{"compound": "ZrSe", "space_group": "P-6m2, No. 187", "system": "using the ZrTe cell parameters", "method": "HSE06", "lowest optical phonon at the zone centre (negative if imaginary) [cm⁻¹]": 134.1}